Simulation summary

## the reaction BH3* → BH2* + H* on Rh(111) precovered with 1.3 hfac per nm², 1.57 nm² cell, hfac: hexafluoroacetylacetonate
optB88-vdW//rev-vdW-DF2 results
remark: not checked against measurements
ΔrE for separately adsorbed species: -0.06 eV

## zircon-type ZrSiO₄, complex formed by fluorine replacing oxygen and nitrogen replacing oxygen (FO–NO), charge 0, atom: F with 1 Si at 1.71 Å and 2 Zr at 2.24 to 2.59 Å, part of the defect
r2SCAN results
F Bader charge q (ground state): -0.87 e

## Zr at the coincidence interface of Rh(111) with Al-terminated α-Al2O3(0001), one solute atom per 0.75 nm², matched at 3:1 surface cells, rotated by 30°, Al2O3 strained by -2.2% and -2.2%
RPBE results
remark: not checked against measurements; an idealized interface, with no sites tried inside the Al2O3; the cell's two interfaces act on each other across the thin layer; a lower structure may exist; a lower, rearranged form isn't counted
ΔE_seg for the most stable segregation site, bulk Rh substitutional reference (negative = attractive): -0.34 eV

## hydroxylated anatase TiO₂(001) slab with 4.7 terminally bound OH per nm² of surface, F atom (bonded to Ti of the surface; one of 2 alike) of reacted NF3 (split into NO (with O from the slab, with no bond to the surface) and 3 × F (on Ti)), adsorption density 0.78 nm⁻²
r²SCAN ΔSCF on r²SCAN+rVV10 geometries results
remark: not checked against measurements; the real surface's full reconstruction is left out; other products may be lower
F 1s binding energy shift relative to F bonded to N in gas-phase NF₃: -4.84 eV
F 1s BE shift, initial-state part (reference: F bonded to N in gas-phase NF₃): -2.26 eV
core-hole screening part of the F 1s CLS relative to F bonded to N in an isolated NF₃ molecule: -2.58 eV

## hydroxylated α-Al2O3(0001), with 15.3 bridging OH per nm², N atom (in a molecule with no bond to the surface; bonded to H, N and C; donating an H bond to O) of intact adsorbed benzotriazole, coverage 0.73 per nm²
HSE06 ΔSCF on r²SCAN+rVV10 geometries results
remark: its lab check passed, but had no case like this
N 1s core-level binding energy (CLBE, from the surface's pre-adsorption vacuum level, aligned to one measured peak): 405.21 eV

## cubic CdTe, complex formed by a vacancy on the tellurium sublattice and hydrogen in an interstitial position (V_{Te}–Hᵢ), lowest-energy configuration for each charge state
DD-r²SCAN results
remark: the pair may not be bound; not checked against measurements
min eig(Pij), elastic dipole tensor, q = +3, EF − E_VBM = 0 (positive for expansion): 14.9 eV
elastic dipole P_mid (intermediate eigenvalue, positive for outward expansion of the crystal), charge +3, EF = VBM: 16.2 eV
largest principal value of the elastic dipole tensor in charge state +3 with the Fermi level at the VBM (positive for lattice expansion): 16.5 eV

## reaction Ir(EtCp)(chd)* + O* → Ir(cyclo[C(CHCH3)CHCHCHCH])(chd)* + OH* on Ir(111), chd: 1,3-cyclohexadiene
harmonic transition-state theory on optB88-vdW//rev-vdW-DF2 results
remark: the same calculation in rev-vdW-DF2 missed its lab check on barriers; an adsorbate's ring lies on the surface, and has nearly left its metal
log10(k_rev/s⁻¹) at 300 °C, per site at unit coverages: -17.5

## InGaZnO₄ (space group P2/m, monoclinic), complex formed by lithium replacing zinc and nitrogen replacing oxygen (LiZn–NO), ordered-cation cell, O site, neighbours 2 Ga + 2 Zn, d_avg = 2.03 Å, M = 1 μB (q = +3), M = 2 μB (q = +2), metastable at q = +3
HSE06 results
remark: it has rearranged away from the named sites; one charge is never the lowest (negative U); one charge would lose its carrier to a band; such energies were too low in their lab check
vertical emission energy for radiative electron capture at charge state +3: 1.57 eV
E_opt (vertical), hole photoionization to the valence band from charge +3: 1.45 eV

## (101)-oriented alpha-cristobalite SiO₂ with 4.9 Q3 Si-OH surface sites per nm², band of the bend of OH bonded to Si (mixed with the Si-O stretch of OH bonded to Si; 2 modes per cell) at the reacting site after the step O-H* + SiH3(NiPr2) → O-SiH3* + HNiPr2, lateral cell size 1.6 nm²
rev-vdW-DF2 results
remark: such values missed their lab check in r2SCAN+rVV10; another conformer than in r2SCAN+rVV10; the product may have lower forms
mean harmonic wavenumber weighted by IR intensity: 863 1/cm

## 4H-SiC, complex formed by sulfur replacing carbon and a carbon interstitial (S_{C}–Cᵢ), at the h site of C, total magnetic moment 0 μ_B for q = 0 and 1 μ_B for q = -1
DD-r²SCAN results
remark: it has rearranged away from the named sites; from an extrapolated curve; such barriers missed their lab check, and real ones can be far lower
classical barrier for electron capture at charge state 0 (configuration-coordinate diagram): 0.01 eV
Marcus barrier for electron capture in charge state 0: 0.01 eV

## O interstitial near the amorphous SiO₂/monolayer MoS₂ interface, 0.2 Å into the monolayer MoS2 from interface 1, bonded to 1 S at charge 0, bonded to 1 S at charge -2, Fermi level at the VBM of monolayer MoS2, against O2 molecules
r²SCAN+rVV10 results
remark: one site in one model; includes a wider rearrangement of the stack; not converged with the cell's size; not checked against measurements
ΔEf, charge state -2: 3.20 eV

## amorphous multicomponent oxide with In, Ga and Zn cations in a mole ratio of 1:3:2, O atom (bonded to 1 In, 2 Ga and 1 Zn; to 1 In, 1 Ga and 1 Zn without the defect; 3.64 Å from the defect) at an O vacancy (charge 0; the missing O was bonded to 2 Ga and 2 Zn; nearest metals Zn at 1.5 Å, Ga at 1.5 Å, Zn at 2.3 Å, Ga at 2.3 Å and Ga at 3.5 Å)
r2SCAN results
remark: such values missed their lab check; a learned potential made the glass; the sign means little, as η is near 1
¹⁷O quadrupole coupling C_Q (eQV_zz/h): 3.14 MHz
η (EFG): 0.99

## amorphous multicomponent oxide with In, Ga and Zn cations in a mole ratio of 10:1:1, In atom (bonded to 6 O; 3.82 Å from the defect) at an O vacancy (charge 0; the missing O was bonded to 3 In and 1 Zn; nearest metals In at 2.1 Å, In at 2.1 Å, Zn at 2.6 Å, In at 2.9 Å and Zn at 3.7 Å)
HSE06 on r²SCAN geometries results
remark: such values missed their lab check, which had only other elements; a learned potential made the glass
QCC C_Q for In-115: 151 MHz

## bare cubic TaN(100), distorted, C atom (bonded to 2 H and 2 C) of intact adsorbed EtCOOH, coverage 0.65 per nm²
r²SCAN ΔSCF on r²SCAN+rVV10 geometries results
remark: not checked against measurements; the thin slab distorts; the surface is metastable, as it has a lower form; the slab is probably too thin, so it may be 0.4 eV off; at best metastable, as a reacted form is lower; the hole is probably overscreened in this small cell
core-level C 1s binding-energy shift (relative to C bonded to 2 H and 2 C in gaseous EtCOOH, after adding the adsorbate-free surface's work function): -2.02 eV
final-state (screening) part of the C 1s shift (relative to C bonded to 2 H and 2 C in gaseous EtCOOH, after adding the adsorbate-free surface's work function): -2.06 eV

## initially bare (110)-oriented rutile SnO₂ after replacement of 0.8 × 10¹⁴ O atoms/cm² with 2 F per atom removed, lateral cell area of 1.29 nm²
r²SCAN+rVV10 results
remark: sensitive to the slab's thickness
mean atoms-in-molecules (AIM) charge by Bader partitioning for added F with Sn coordination number 2: -0.75 e
average F–Sn distance for added F with 2 bonded Sn neighbours: 2.105 Å

## gallium substituting for hafnium near the interface of amorphous HfO₂ on amorphous In₃GaZn₂O₈, layer: amorphous HfO₂, distance from interface 1: 5.8 Å, bonded atoms: 6 O
HISS results
remark: one site in one model; involves a charge at which the stack's own anions bond to each other; the same calculation in HSE06 missed its lab check
effective correlation energy U_eff at charge state 0: -1.26 eV